formula  space group  system  functional  remark  result
Rh4Au2Ni5  P-1, triclinic  -  DFT-PBEsol  -  net moment 0.3 μB/atom
3R-silver gallate  -  under uniaxial strain of -0.8% in the [0001] direction  DFT (r2SCAN)  -  mean electron mass 0.35 m_e
In3PAsSb  Pm, monoclinic  ε = -3.6% along [100], all other strain components zero  DFT (r2SCAN)  -  onset of strong absorption (10 per μm) 1.853 eV; reflectance at 589 nm 37.65 %; refractive index at 589 nm 3.992; refractive index at 193 nm 1.098; extinction coefficient at 193 nm 2.423
SrS3  Aea2  -  DFT (r2SCAN)  doubtful: two programs disagree under PBEsol  mean electron mass 0.80 m_e
LaNa2BiS4  P-1, triclinic  under uniaxial strain of -3% in the [001] direction  MACE-MPA-0 (machine-learned potential)  -  volume 25 Å³/atom
La4CuAg5  Amm2, orthorhombic  -  PET-MAD-S 1.6 (machine-learned potential)  -  bulk modulus 56 GPa
Sc3Pd2Cu  P-3m1, trigonal  using the Sc3Au2Cu cell parameters  DFT-PBEsol  -  bulk modulus 88 GPa
Fe3Cu  Pmm2, orthorhombic  -  PBEsol+DMFT  -  largest lasting moment of a d shell in the paramagnet 1.644 μB; largest instantaneous moment of a d shell 2.319 μB; mass enhancement of the quasiparticles 3.857
Ca2AuZn2  Immm  -  hybrid DFT (HSE06)  -  density of states within about 0.2 eV of the Fermi level 0.469 states/eV per atom
Mg2Gd3Cd  Cmmm  -  DFT-PBEsol  -  density 6.618 g/cm³; mean distance to the nearest neighbour 3.228 Å; lattice constant a 5.307 Å; lattice constant b 15.93 Å; lattice constant c 3.755 Å; mean distance from the Cd site to its 8 nearest neighbours 3.227 Å
Ba2BiSb3Se8  Cm, monoclinic  -  HSE06+D3(BJ)  -  calculated band gap 0.8 eV
MnAu5  Pmmn, orthorhombic  spin polarization neglected  DFT-PBEsol  doubtful: it relaxed to a cell whose proportions differ from the given one's by over 8%  reflectance at 589 nm 69.59 %; refractive index at 589 nm 2.738; extinction coefficient at 589 nm 4.695; refractive index at 193 nm 1.465; extinction coefficient at 193 nm 1.602